When Hf14Zr2C9 (space group R-3m) is calculated with DFT-r2SCAN, the spin polarization P of the electric current (P < 0 for minority spin) is 0.00 %, the lowest plasma frequency ω_p along any direction is 1.79 eV, the free-carrier plasma frequency along the direction where it is highest is 2.03 eV, the resistivity–mean free path product is 38.5 10⁻¹⁶ Ω m², the ρ_0λ along the optimal transport axis is 36.1 10⁻¹⁶ Ω m² and the resistivity–mean free path product along the least favorable axis is 44.4 10⁻¹⁶ Ω m².
We ran B3LYP on Sn4Ti9O26 (space group P4_2/mnm) and found that its E_form is -2.81 eV/atom.